wurtzite AlN alloyed with In at 16.7% of the cation sites, zero stress, single Al40In8N48 SQS, homogeneous polarization switching via the nonpolar h-BN-like phase
functional: r²SCAN
remark: the same calculation in r2SCAN+rVV10 missed its lab check; real films switch at far lower fields
intrinsic coercive field for forward switching, from the steepest slope of the energy path: 36.7 MV/cm
intrinsic coercive field from the maximum slope of the switching path, backward: 36.6 MV/cm

gas-phase SiOCl fragmenting into SiCl and atomic oxygen
functional: CCSD(T)//ωB97X-D3(BJ)
remark: not checked against measurements
energy required to break the bond at T = 0 K: 5.56 eV

amorphous indium gallium zinc oxide with an atomic ratio of In:Ga:Zn = 10:1:1, In atom (bonded to 5 O; 3.88 Å from the defect) at interstitial H (charge -1; as H on metal; nearest metals In at 1.9 Å, In at 2.3 Å, In at 2.9 Å, Ga at 3.1 Å and Ga at 3.4 Å)
functional: r²SCAN
remark: such values missed their lab check, which had only other elements; a learned potential made the glass; usually not the lowest form at this charge
C_Q(¹¹⁵In): -275 MHz
EFG tensor asymmetry: 0.41

O vacancy with added H near the amorphous HfO2/amorphous InGa3Zn2O8 interface, in the amorphous HfO2, 1.0 Å away from interface 1
functional: HSE
remark: one site in one model; not checked against measurements
binding energy of H relative to a free H atom (positive if bound), charge state +1 before and after binding: 3.61 eV